According to r2SCAN+U, zircon-type CrGdO4 has a heat of formation of -2.75 eV per atom.
At the r2SCANh level, MgSnN2 (Pna21) shows a heat of formation of -0.49 eV per atom.
At the r2SCAN+rVV10 level, F6MgU (R-3) shows a heat of formation of -3.91 eV per atom.
At the r2SCAN meta-GGA level, Co7P2W (I4/mmm) shows a heat of formation of -0.20 eV per atom.
According to DFT (PBE), perovskite CoO3Pr (Pnma) has a heat of formation of -2.14 eV per atom.
At the r2SCAN meta-GGA level, Ga3NiS6 (P1) shows a heat of formation of -0.61 eV per atom.
According to DFT (PBE), Ni3Ti (R-3m) has a heat of formation of -0.49 eV per atom. In experiments on Ni3Ti (P63/mmc), the formation enthalpy is -140.16 kJ/mol (298 K).
At the r2SCAN meta-GGA level, BaB4O7 (Pnma) shows a heat of formation of -2.81 eV per atom.